Computed values

gaseous Cu(NH2)(acac), name: (acetylacetonato)(amido)copper; G0W0@ωB97X-D3(BJ)//ωB97X-D3(BJ) (remark: not checked against measurements); binding energy of occupied level 37 (counted from the highest, with levels of like energy grouped) 22.6 eV; binding energy of occupied level 38 (counted from the highest, with levels of like energy grouped) 23.9 eV; binding energy of occupied level 39 (counted from the highest, with levels of like energy grouped) 24.6 eV; binding energy of occupied level 40 (counted from the highest, with levels of like energy grouped) 25.4 eV; binding energy of occupied level 41 (counted from the highest, with levels of like energy grouped) 26.0 eV; binding energy of occupied level 42 (counted from the highest, with levels of like energy grouped) 31.4 eV